DFT results

[EAM (force field)] Al12NiPt (P-1, #2): average volume per atom = 15.8 Å³/atom